First-principles data

Task: estimate the HSE06 hybrid DFT result for ScMnGe (Pnma) (remark: not the ground state).
Answer: formation energy -0.65 eV/atom